At the DFT-HSE06 level, ordered Sn$_{0.4}$Ge$_{0.6}$S$_{0.4}$Te$_{0.6}$ (Cm) shows a lowest zone-center optical phonon frequency (negative if imaginary) of 35.08 cm-1.

At the DFT-r2SCAN level, HfMg$_{2}$O$_{4}$ (C2/m) shows a length of lattice vector a of 10.95 Å, a lattice constant b of 3.290 Å, a unit cell dimension c of 5.117 Å, a density ρ of 5.468 g/cm3, a mean NN distance of 1.975 Å and a β (conventional cell) of 106.4 deg.

According to MS2, Cu4Pt (C2/m) (remark: doubtful: it includes the strain energy of another functional's geometry) has a heat of formation of -0.1 eV/atom.

According to DFT-HSE06, MgPb3Se3Te (R3m) (remark: without LO-TO splitting) has a maximum zone-center phonon frequency (no LO-TO splitting) of 276 cm-1.